{"formula": "BN", "sg": "F4̄3m", "case": "substitutional vanadium on the B site, charge -1, spin 3/2, about C3v symmetry, nucleus: V with 4 N at 1.85 to 1.86 Å, part of the defect and with the most spin", "xc": "DD-PBE0 on HSE06 geometries", "remark": "transition-metal guests' couplings missed their lab check; the orbital term is left out, and may be large", "axial ⁵¹V hyperfine coupling b (A∥ = a + 2b) [MHz]": 18.9}